First-principles data

Compound; Symmetry; Case; Theory; Remark; Result
tetragonal GaAu2LaSi(100) surface; P4/nmm, #129; slab thickness = 10.8 Å; PBEsol; -; density of electronic states g(E) within roughly 0.2 eV on either side of the Fermi level 0.505 states/eV per atom
RuPtZnAl; F-43m; (110) surface, 12.7 Å film; HSE06; doubtful; density of electronic states g(E) within roughly 0.2 eV on either side of the Fermi level 0.299 states/eV per atom
cubic InMgLi2; Fm-3m, #225; -; r2SCAN+SOC; -; "density of electronic states g(E) within roughly 0.2 eV on either side of the Fermi level 0.286 states/eV per atom; average Fermi velocity 10.33 10⁵ m/s"
Hf2NiC; Cmcm; (001) surface, 10.1 Å film; r2SCAN; -; density of electronic states g(E) within roughly 0.2 eV on either side of the Fermi level 0.523 states/eV per atom
Ni3Ge; -; (100) thin film, ~9 Å thick, outermost Ni replaced by Ru; HSE06; -; density of electronic states g(E) within roughly 0.2 eV on either side of the Fermi level 0.614 states/eV per atom
CuBiO3; Pnma; (100) surface, 13.2 Å film; vdW-DF-cx; -; density of electronic states g(E) within roughly 0.2 eV on either side of the Fermi level 0.335 states/eV per atom
tetragonal Al5Ni2PtCo2; P4/mmm, #123; -; HSE06; -; density of electronic states g(E) within roughly 0.2 eV on either side of the Fermi level 0.240 states/eV per atom
Ta3Mo2Rh; Cmmm; (010) surface, 6.7 Å film; vdW-DF-cx; -; density of electronic states g(E) within roughly 0.2 eV on either side of the Fermi level 1.013 states/eV per atom